Calculated properties

1. Sc2ZrN3 (space group P-3m1), (10-10) surface, 8.3 Å film: r2SCAN mean nearest-neighbor separation 2.113 angstrom, distance between the top and bottom atomic planes of the slab 6.936 angstrom, min. internuclear distance 2.010 angstrom
2. Hf2ZrTaSi2 (space group Fmm2), (110) surface, 4.5 Å film: r2SCAN E_surf 2.2 J/m^2